With r2SCAN+D4, we obtain for NbVO$_5$ [Pmn2$_1$] an ε(0) of 41.

Calculations on La$_2$Ge$_2$Br [I4$_1$/amd] with r2SCAN+rVV10 yield a formation energy per atom of -1.3 eV per atom.

Calculations on Tl$_2$BaO$_4$ [Pnma] with r2SCAN meta-GGA yield a net magnetization of 0.0 μB/atom.

With r2SCAN+rVV10, we obtain for BeNH [P4/nmm] a formation energy per atom of -0.9 eV per atom.

With r2SCAN+rVV10, we obtain for YGaI [P-3m1] a volume of 29 A^3/atom.

With phonons alone in r2SCAN, at 300 K, we obtain for B2 VTc an electron mean free path at room temperature of 24.7 nm.

With r2SCAN meta-GGA, we obtain for Sr$_7$ClF$_{13}$ [P$\bar{6}$] a formation energy per atom of -4.1 eV per atom.

Calculations on Ti$_2$Pd$_2$Al [I4/mmm] with isotropic Eliashberg theory in PBEsol yield an isotropic Eliashberg T$_c$ of 0.2 K.

Calculations on ordered Hf$_{0.25}$Zr$_{0.5}$Ti$_{0.25}$ [P$\bar{6}$m2] with r2SCAN meta-GGA yield a calculated band-gap energy of 0.0 eV.

Calculations on HgCd3S4 [P-3m1] with r2SCAN+rVV10 yield a D$_{calc}$ of 5.37 g/cm3, a cohesive energy of 2.59 eV per atom and a density of states at the Fermi level of 0.053 per eV per atom.

Calculations on inverse perovskite LiBaF$_3$ with DD-r2SCANH with spin-orbit coupling yield a DD-r²SCANH direct–fundamental gap difference E$_g$,dir − E$_g$ of 0.00 eV.

Calculations on NaAlF$_4$ [Cmcm] with r2SCAN meta-GGA yield a high-frequency dielectric constant ε$_∞$ of 1.83, a minimum optical phonon frequency at q = 0 of 21 cm^-1, a max. Gamma-point phonon frequency (incl. LO/TO splitting) of 752 cm^-1 and an average frequency of the IR-active modes of 40 cm^-1.

With isotropic Eliashberg theory in PBEsol, we obtain for Ti$_2$HgC [P6$_3$/mmc] an isotropic Eliashberg T$_c$ of 0.0 K.

Calculations on PdGe$_2$Se$_4$ [P2/m] with r2SCAN+rVV10 yield a formation energy per atom of -0.3 eV per atom.

With r2SCAN meta-GGA, we obtain for Mg$_2$ZnF$_6$ [P4$_2$/mnm] a B$_0$ of 109 GPa.

With r2SCAN with spin-orbit coupling, we obtain for PbP [P$\bar{3}$m1] a signed inversion gap at the r2SCAN level (positive if normal, negative if inverted) of 0.44 eV.